Calculated properties

Formula	Space group	Theory	Mean atomic volume [A^3/atom]
monoclinic LaBS3	#12	r²SCAN	19.7